r²SCAN+U run on rhombohedral VCaO2 (No. 166) (remark: without LO-TO splitting) finished: ω_max(Γ) = 488 1/cm